At the DFT-r2SCAN level, W2Al2S5O3 (Imm2) (remark: doubtful: the cell and its end members may not have kept one structure) shows a mixing energy relative to WAlO4 and WAlS4 in the Cmmm structure of 74.33 meV/atom.
At the PET-OMAD-S (machine-learned potential) level, orthorhombic W2Al2SO7 (Imm2) (remark: doubtful: the cell and its end members may not have kept one structure) shows a mixing energy relative to WAlO4 and WAlS4 in the Cmmm structure of 185.3 meV/atom.